Calculated properties

a-HfO2 with a surface OH coverage of 6.7 per nm², reaction O-H* + MoO2Cl2 → O-MoO2Cl* + HCl at a full inhibitor layer of 3-hexyne (bound by hexyne + H* → C6H11*; 2.5 per nm²), less one molecule per cell,, in-plane cell area 1.19 nm² / r2SCAN+rVV10 (remark: not checked against measurements; from a constrained structure, not a true saddle; one patch of a glass that a learned potential made) / transition-state energy (relative to the separated reactants) -0.99 eV / shift of the transition-state energy by the inhibitor (inhibited less uninhibited surface, each at its best site) 0.13 eV
clean W(110), reaction Si2Cl6 → Si(SiCl3)Cl2* + Cl* at a full inhibitor layer of butanethiol (bound by BuSH → C4H9S* + ½ H2; 6.1 per nm²), in-plane cell area 1.48 nm² / optB88-vdW//r2SCAN+rVV10 (remark: not checked against measurements; from a constrained structure, not a true saddle; the inhibitors move aside, over an unknown barrier) / transition-state energy (relative to the separated reactants) 2.78 eV / activation barrier (from the adsorbed state) 3.27 eV / shift of the transition-state energy by the inhibitor (inhibited less uninhibited surface, each at its best site) 3.35 eV
clean Ru(0001), reaction Ru(acac)3 → C15H20O6Ru* + H* (by C-H scission; Ru(acac)3 = tris(acetylacetonato)ruthenium) at a full inhibitor layer of aniline (bound by aniline → C6H6N* + ½ H2; 1.9 per nm²), in-plane cell area 1.57 nm² / rev-vdW-DF2//r2SCAN+rVV10 (remark: not checked against measurements; the top may be a constrained point on the way into the layer) / transition-state energy (relative to the separated reactants) -0.48 eV / shift of the transition-state energy by the inhibitor (inhibited less uninhibited surface, each at its best site) 2.42 eV
bare TiN(100), reaction MoO2Cl2 → MoO2Cl* + Cl* at a full inhibitor layer of benzaldehyde (bound by benzaldehyde → benzaldehyde*; 2.2 per nm²), 1.78 nm² cell / rev-vdW-DF2//r2SCAN+rVV10 (remark: not checked against measurements; from a constrained structure, not a true saddle; the inhibitors move aside, over an unknown barrier) / transition-state energy (relative to the separated reactants) -2.48 eV / shift of the transition-state energy by the inhibitor (inhibited less uninhibited surface, each at its best site) 0.77 eV